We ran TASK on O on C's site near the interface of nitrided SiO2 on the polar faces of 4H-SiC (Si-face 4H-SiC(0001)/nitrided SiO2 interface 1, 0.9 Å on the 4H-SiC side) (remark: one site in one model; shallow levels aren't counted) and found that its most stable defect charge state at the valence-band edge of 4H-SiC is 2 e and its q(E_F = E_C), 4H-SiC is 0.00 e.